DFT results

Na4Ag2O (P4/nmm); r2SCAN; E_f -0.50 eV/atom
cubic V2SiO4 (Fd-3m, no. 227), temperature: 300; Boltzmann equation in the hybrid HSE06; avg. phonon linewidth/frequency (300 K, BTE, HSE06) 0.70 %; wave-like tunneling fraction of κ_L at 300 K from the Boltzmann transport equation with HSE06 2.00 %
AlOF (Pmn21); r2SCAN; E_f -3.47 eV/atom
cubic lithium indium diselenide (Fd-3m, no. 227); r2SCAN+rVV10; K_0 49 GPa